Computed values

Task: estimate the PET-OMAD-S (machine-learned potential) result for KNaLi2Be4Sb3P (space group Cm) (remark: doubtful: the cell and its end members may not have kept one structure).
Answer: excess enthalpy over a mechanical mixture of C2/m KNaLi2Be4P4 and C2/m KNaLi2Be4Sb4 16.90 meV/atom